We ran HSE06-D3(BJ)//r2SCAN+rVV10 on a neutral C atom on As's site in bare c(4×4)β-reconstructed GaAs(001) surface (surface cell area 1.28 nm²) (remark: r2SCAN+rVV10 missed its lab check; its electronic state is in doubt; may include the trapping of the dopant's carrier) and found that its segregation energy from the eighth atomic layer to the top atomic layer (negative if favourable) is -0.11 eV, its segregation energy from the eighth atomic layer to the second atomic layer (a fourfold site next to two anions) (negative if favourable) is -0.36 eV, its segregation energy from the eighth atomic layer to the second atomic layer (a threefold site next to one anion) (negative if favourable) is -0.22 eV, its segregation energy from the eighth atomic layer to the fourth atomic layer (negative if favourable) is -0.53 eV and its segregation energy from the eighth atomic layer to the sixth atomic layer (negative if favourable) is 0.01 eV.